DFT results

We ran rVV10 on SnHf2S6 (space group P-3m1, trigonal) (at 0.5 GPa) and found that its wavenumber of the lowest-lying optical phonon at the Brillouin zone centre (negative if imaginary) is 21.52 1/cm.
We ran DD-r²SCANH on W3Te5S (space group Cm, monoclinic) and found that its calculated Eg is 1.3 eV.
When Mo2WSe2Te4 (space group P-6m2, hexagonal) (-4.5% biaxial strain in the (0001) plane) is calculated with DFT (r2SCAN), the calculated lowest direct bandgap is 1.047 eV.
When lutetium monosilicide (space group Cmcm, orthorhombic) is calculated with HSE12s+SOC, the calculated Eg is 0.0 eV. As measured, it has a band gap of 0 eV (metallic, no gap).